Computed values

According to r2SCAN+rVV10 shifted to the HSE06 gap, FrCuO (space group Cmcm, #63) has an onset of direct absorption at 10 per μm of 3.53 eV, a direct absorption at 589 nm of 3.8 per μm and an efficiency of an ideal solar cell 0.5 μm thick by direct absorption of 23.3 %. At the r2SCAN shifted to the HSE06 gap level, K2Fe2CrSe4 (space group C2/m, #12) shows an onset of direct absorption at 10 per μm of 1.74 eV. According to r2SCAN+U+rVV10 shifted to the HSE06 gap, ordered TiI0.5Cl1.5 (space group Pmn21, #31) has an onset of direct absorption at 10 per μm of 3.84 eV. According to r2SCAN+rVV10 shifted to the HSE06 gap, Ba2TaAs3 (space group Cmce, #64) has an onset of direct absorption at 10 per μm of 1.44 eV. At the r2SCAN+U shifted to the HSE06 gap level, Tl2UPuBr8 (space group P2/m) shows an onset of direct absorption at 10 per μm of 4.73 eV. According to r2SCAN+rVV10 shifted to the HSE06 gap, C22H22CoN4O6 (space group P-1) has an onset of direct absorption at 10 per μm of 4.41 eV. At the r2SCAN+rVV10 shifted to the HSE06 gap level, Tb6IrBr10 (space group P-1, #2) (remark: 4f levels left out) shows an onset of direct absorption at 10 per μm of 1.75 eV. At the r2SCAN+rVV10 shifted to the HSE06 gap level, RbAgPu2Cl8 (space group P2/m, #10) shows an onset of direct absorption at 10 per μm of 5.87 eV. According to r2SCAN+U shifted to the HSE06 gap, Co3O2F4 (space group P21/c) has an onset of direct absorption at 10 per μm of 2.54 eV. According to r2SCAN shifted to the HSE06 gap, CrAmOS2 (space group C2/m) has an onset of direct absorption at 10 per μm of 1.82 eV. At the r2SCAN+rVV10 shifted to the HSE06 gap level, C10H10Br2Cl4CuN2 (space group C2/c, #15) shows an onset of direct absorption at 10 per μm of 4.91 eV. At the r2SCAN shifted to the HSE06 gap level, RbZnPuF6 (space group Imma) shows an onset of direct absorption at 10 per μm of 6.78 eV.